formula  case  theory  remark  IR band intensity per simulation cell (sum over both field directions parallel to the surface) [km/mol]
α-cristobalite SiO2(101) surface with 4.9 single silanol groups per nm²  band of the rock of CH3 bonded to O (4 modes per cell) at the reacting site after the step O-Hf(OMe)3* + H2S → O-Hf(OMe)2(SH)* + MeOH (earlier: Hf(OMe)4 monomer binds at O-H and loses OMe as MeOH), 1.6 nm² surface cell  DFT-PBEsol  not checked against measurements; the product may have lower forms; rough, from few k-points  130